First-principles data

crystal, symmetry, case, functional, remark, "binding energy to the dislocation (positive if they attract, charge +1) [eV]"
silicon carbide, F-43m, "substitutional P on the Si site at the C core of the Lomer edge dislocation, Burgers vector 1/2⟨110⟩, line along ⟨110⟩, glide plane (001), core structure: 5/7 ring, one defect per 12.3 Å of line", dielectric-dependent r2SCAN hybrid on r2SCAN geometries, the same calculation in r2SCAN missed its lab check in Si; the crystal between the cell's cores is strongly sheared, 0.67